Computed values

LaCrS₃ (No. 62), (010) slab, 5.7 Å film / PBEsol+DMFT / largest screened d-shell local moment in the paramagnetic phase 3.122 μ_B / largest instantaneous d-electron local moment 3.347 μ_B
Ca₂Ru₂O₇ (No. 74), neutral vacancy on the Ru sublattice (site 1 of 2), 44-atom cell / PBEsol+DMFT / largest screened d-shell local moment in the paramagnetic phase 2.194 μ_B / largest instantaneous d-electron local moment 2.565 μ_B
CoPdNi₂ (No. 123) / PBEsol+DMFT / largest screened d-shell local moment in the paramagnetic phase 1.416 μ_B / largest instantaneous d-electron local moment 1.810 μ_B / quasiparticle mass renormalization 3.084
CrGe₂F₆ (No. 2), two-dimensional structure, 2 layers / PBEsol+DMFT / largest screened d-shell local moment in the paramagnetic phase 3.934 μ_B / largest instantaneous d-electron local moment 3.958 μ_B
HfZr2V2N5 (R-3m), neutral N vacancy (next to 3 V and 3 Zr), 40-atom cell / PBEsol+DMFT / largest screened d-shell local moment in the paramagnetic phase 2.233 μ_B / largest instantaneous d-electron local moment 2.591 μ_B
Zr₃Rh₂NiGa₃ (No. 189), (101̄0) slab, 6.2 Å film / PBEsol+DMFT / largest screened d-shell local moment in the paramagnetic phase 0.087 μ_B / largest instantaneous d-electron local moment 1.222 μ_B / quasiparticle mass renormalization 1.045
LiCrBr₄ (No. 10) / PBEsol+DMFT / largest screened d-shell local moment in the paramagnetic phase 3.166 μ_B / largest instantaneous d-electron local moment 3.337 μ_B
Ti₅Mn₄Cu (No. 123) / PBEsol+DMFT / largest screened d-shell local moment in the paramagnetic phase 0.503 μ_B / largest instantaneous d-electron local moment 1.977 μ_B / quasiparticle mass renormalization 1.328
ScNbSi (No. 129) / PBEsol+DMFT / largest screened d-shell local moment in the paramagnetic phase 0.103 μ_B / largest instantaneous d-electron local moment 1.722 μ_B / quasiparticle mass renormalization 1.035
MgV2O5 (Cmcm), Cd substituting for V, 25% Cd / PBEsol+DMFT / largest screened d-shell local moment in the paramagnetic phase 0.993 μ_B / largest instantaneous d-electron local moment 1.641 μ_B
RuAgO₄ (No. 15), neutral vacancy on the Ru sublattice, 24-atom cell / PBEsol+DMFT / largest screened d-shell local moment in the paramagnetic phase 0.171 μ_B / largest instantaneous d-electron local moment 1.668 μ_B
VGe2 (I4/mmm) / PBEsol+DMFT / largest screened d-shell local moment in the paramagnetic phase 0.194 μ_B / largest instantaneous d-electron local moment 1.893 μ_B / quasiparticle mass renormalization 1.237